Computed values

* HgxPd1−xSe (x = 0.733) (F-43m, cubic), random alloy: r2SCAN+rVV10 (remark: The cell didn't keep the structure that is given, since its atoms moved up to 1.4 Å from their sites and it was strained by 11%, so its values are those of a distorted form) energy of formation -0.16 eV/atom
* Nb2Al0.75Ga0.25C (P63/mmc), random alloy: r²SCAN energy of formation -0.60 eV/atom
* Ca3Ag3Al (C2/m, monoclinic): r²SCAN energy of formation -0.29 eV/atom
* NbPt2Se3 (P21/m): r2SCAN+rVV10 energy of formation -0.51 eV/atom
* FexCo1−xTi2S4 (x = 0.267) (C2/m, monoclinic), random alloy: r²SCAN energy of formation -1.34 eV/atom
* (GdxLa1−x)2CuO4 (x = 0.25) (I4/mmm, tetragonal), random alloy: r²SCAN energy of formation -2.87 eV/atom
* Al1.875Sc0.125O3 (R-3c), random alloy: r²SCAN energy of formation -3.32 eV/atom
* Co0.5Pd1.5MnAl (Fm-3m), random alloy: r²SCAN energy of formation -0.63 eV/atom
* AlxMo1−xP (x = 0.625) (F-43m, cubic), random alloy: r²SCAN (remark: The cell didn't keep the structure that is given, since its atoms lie 0.36 Å (rms) from their sites, so its values are those of a distorted form) energy of formation -0.35 eV/atom
* HfxSc1−xB2 (x = 0.5) (P6/mmm, hexagonal), random alloy: r²SCAN energy of formation -1.00 eV/atom
* WxCr1−xTe2 (x = 0.875) (P63/mmc, hexagonal), random alloy: r2SCAN+rVV10 energy of formation -0.09 eV/atom
* Ag3As0.25P0.75O4 (P-43n), random alloy: r²SCAN (remark: The cell didn't keep the structure that is given, since the atoms of one kind of site moved 0.28 Å together, so its values are those of a distorted form) energy of formation -1.10 eV/atom
* monoclinic aluminum niobate (C2/m, monoclinic): r²SCAN energy of formation -3.09 eV/atom
* Nb2NiSe2S4 (C2/m, monoclinic): r2SCAN+rVV10 energy of formation -0.91 eV/atom
* Cu2.667Ag0.333AsS4 (Pmn21, orthorhombic), random alloy: r²SCAN energy of formation -0.26 eV/atom
* PbxRh1−xO2 (x = 0.25) (P42/mnm, tetragonal), random alloy: r²SCAN energy of formation -0.90 eV/atom
* AlxTi1−xB2 (x = 0.5) (P6/mmm, hexagonal), random alloy: r²SCAN energy of formation -0.54 eV/atom
* GdTaxNb1−xO4 (x = 0.125) (C2/c, monoclinic), random alloy: r²SCAN energy of formation -3.42 eV/atom
* Cr2.25V0.75Ge (Pm-3n, cubic), random alloy: r²SCAN energy of formation -0.09 eV/atom
* Sc2Te1.875S1.125 (Fddd), random alloy: r2SCAN+rVV10 energy of formation -1.69 eV/atom
* Pd3As (I-4, tetragonal): r²SCAN energy of formation -0.37 eV/atom
* CaCuAuSi2 (I4/mmm, tetragonal), random alloy: r²SCAN energy of formation -0.47 eV/atom
* Ge0.881Si0.119O2 (P42/mnm), random alloy: r²SCAN energy of formation -1.94 eV/atom
* YBrF2 (R-3m, rhombohedral): r2SCAN+rVV10 energy of formation -3.74 eV/atom
* (TixCr1−x)2GeC (x = 0.25) (P63/mmc, hexagonal), random alloy: r²SCAN energy of formation -0.25 eV/atom
* Sr2NiPt (R3m, rhombohedral): r2SCAN+rVV10 energy of formation -0.45 eV/atom
* PbxHg1−xTe (x = 0.733) (Fm-3m, cubic), random alloy: r2SCAN+rVV10 energy of formation -0.35 eV/atom
* PbxSn1−xO (x = 0.5) (P4/nmm, tetragonal), random alloy: r2SCAN+rVV10 energy of formation -1.36 eV/atom
* C16H16ClNO4 (Cc, monoclinic): r2SCAN+rVV10 energy of formation -0.22 eV/atom
* Sr4Ir0.5Pd0.5O6 (R-3c), random alloy: r²SCAN energy of formation -2.47 eV/atom
* GeVO2 (C2/m, monoclinic): r2SCAN+U energy of formation -1.75 eV/atom
* double perovskite LiBa2OsO6: r²SCAN energy of formation -2.25 eV/atom